Calculated properties

r2SCAN+rVV10 predicts that MoV2S4Se2 in P-3m1, No. 164 (remark: doubtful) has an elastic constant C44 of 16.17 GPa and a Poisson's ratio (Hill average) of 0.237.